fluorinated wurtzite ZnO(10-10), with 11.9 F per nm², top Zn atom (originally bonded to 4 F and 1 O) carrying 1 Me2amd (the surface has 1 F fewer; Me2amd = N,N'-dimethylacetamidinate), 1.34 nm² cell by r2SCAN+rVV10 (remark: the surface is metastable, as it has a lower form) => Bader charge of the Zn atom 1.37 e, total Bader charge of the ligands -0.44 e, outward displacement of the Zn atom 0.06 Å, length of the Zn atom's shortest bond to the surface 1.99 Å, number of the Zn atom's remaining bonds to the surface 4